DFT results

InBaCsTe3 [Cmcm, #63], compare: mixture by RPBE against the same mixture → energy above the competing-phase mixture (RPBE) -10 meV/atom
Ni4Pr3Sr [P21/m, #11], compare: mixture by RPBE against the same mixture relaxed again → energy above the competing-phase mixture (RPBE) 45 meV/atom
KRhP [P4/nmm], compare: mixture by RPBE against the same mixture → energy above the competing-phase mixture (RPBE) -3 meV/atom
KVO2(OH)2 (potassium dihydrogen vanadate) [P212121, #19], compare: mixture by RPBE against the same mixture → energy above the competing-phase mixture (RPBE) 28 meV/atom
Mo3Ge4Si2 [Pnma], compare: mixture by RPBE against the same mixture → energy above the competing-phase mixture (RPBE) 6 meV/atom
Na4BaO3 [R-3], compare: mixture by RPBE against the same mixture → energy above the competing-phase mixture (RPBE) 48 meV/atom
OsRe4TiN2 [P-3m1, #164], compare: mixture by RPBE against the same mixture → energy above the competing-phase mixture (RPBE) 64 meV/atom
Rh3LaB2 [P6/mmm, #191], compare: mixture by RPBE against the same mixture → energy above the competing-phase mixture (RPBE) 21 meV/atom
Ag3Te2 [P4/nmm, #129], compare: mixture by RPBE against the same mixture → energy above the competing-phase mixture (RPBE) 65 meV/atom
Pd2Lu2Sm [R-3, #148], compare: mixture by RPBE against the same mixture → energy above the competing-phase mixture (RPBE) 39 meV/atom
NiPrH3 [Cmcm, #63], compare: mixture by RPBE against the same mixture → energy above the competing-phase mixture (RPBE) 45 meV/atom
InBeF3 [Pnma, #62], compare: mixture by RPBE against the same mixture → energy above the competing-phase mixture (RPBE) -73 meV/atom
Ir2Si [Pnma, #62], compare: mixture by RPBE against the same mixture → energy above the competing-phase mixture (RPBE) 54 meV/atom